Compound  Space group  System  Theory  Remark  Magnetic moment [μB per atom]
cubic Ru3HgC  No. 221  under uniaxial strain of -2% in the [110] direction  r2SCAN meta-GGA  doubtful  0.44